Formula; System; Functional; Remark; Shortest Si-Ru distance (adsorbate Si, surface Ru) [Å]; Shortest bond between an Si atom of the adsorbate and an Si atom of the surface [Å]; Shortest H-Ru distance (adsorbate H, surface Ru) [Å]; Longest Si–H bond in the adsorbed species [Å]; Intra-adsorbate Si–Si bond length [Å]
SiH₃SiH₂ adsorbed on Ru/Si-terminated CsCl-type RuSi(110) precovered with 12.3 O per nm²; surface cell area 0.97 nm²; rev-vdW-DF2; "the surface itself rearranges; the layer rearranges into a lower form than its reference; the search may have missed a lower arrangement of the layer; may include a further rebuilding of the surface"; 2.50; 2.75; 2.00; 1.56; 2.36